Simulation summary

We ran r2SCAN on cleavage through a sheet of Ta on Ru sites in the (0001) plane of Ru (space group P63/mmc) (5.26 Ta per nm² or 1 per 3 primitive cells of the plane, neutral cell, cut between atomic planes 2.13 Å apart) (remark: this method missed its lab check) and found that its change in relaxed ideal work of fracture per Ta atom (energy at the new surface minus that in the bulk, negative if embrittling) is -0.28 eV and its relative change in relaxed W_sep vs. the pure crystal is -4.2 %.